Formula & Symmetry & Method & Result \\
\hline
Zr$_{3}$Rh$_{2}$Ir & Cmmm & r²SCAN & nearest neighbours (Zr–Rh) 2.83 Å; nearest neighbours (Zr–Ir) 2.84 Å \\
ScVSi & P4/nmm & r²SCAN & nearest neighbours (V–Si) 2.54 Å; nearest neighbours (Sc–Si) 2.75 Å \\
Rb$_{3}$AgHg$_{2}$Cl$_{8}$ & P$\bar{3}$m1 & r²SCAN+rVV10 & nearest neighbours (Hg–Cl) 2.39 Å; nearest neighbours (Ag–Cl) 2.66 Å; nearest neighbours (Rb–Cl) 3.11 Å \\
Na3Mn2US6 & C2/m & r²SCAN & nearest neighbours (Mn–S) 2.62 Å; nearest neighbours (U–S) 2.63 Å; nearest neighbours (Na–S) 2.85 Å \\
RaSbO$_{2}$I & Cmcm & r²SCAN+rVV10 & nearest neighbours (Sb–O) 2.10 Å; nearest neighbours (Ra–O) 2.80 Å; nearest neighbours (Ra–I) 3.54 Å \\
TiWGe & Pnma & r²SCAN & nearest neighbours (W–Ge) 2.54 Å; nearest neighbours (Ti–Ge) 2.63 Å \\
MnAuBr$_{6}$ & C2/m & r²SCAN+U+rVV10 & nearest neighbours (Mn–Br) 2.42 Å; nearest neighbours (Au–Br) 2.46 Å \\
La$_{8}$NiRh$_{2}$C & P2/m & r²SCAN & nearest neighbours (La–C) 2.65 Å; nearest neighbours (La–Rh) 2.80 Å; nearest neighbours (La–Ni) 2.81 Å \\
SrNi$_{2}$Zn$_{2}$ & I4/mmm & r²SCAN & nearest neighbours (Ni–Ni) 2.37 Å; nearest neighbours (Ni–Zn) 2.47 Å; nearest neighbours (Sr–Ni) 3.16 Å \\
YAuZn$_{3}$ & P2$_{1}$/m & r²SCAN & nearest neighbours (Zn–Zn) 2.61 Å; nearest neighbours (Au–Zn) 2.65 Å; nearest neighbours (Y–Au) 2.96 Å \\
PbTc$_{2}$O$_{6}$ & R$\bar{3}$m & r²SCAN & nearest neighbours (Tc–O) 1.88 Å; nearest neighbours (Pb–O) 2.31 Å \\
Zr$_{8}$C$_{5}$ & R$\bar{3}$m & r²SCAN & nearest neighbours (Zr–C) 2.29 Å \\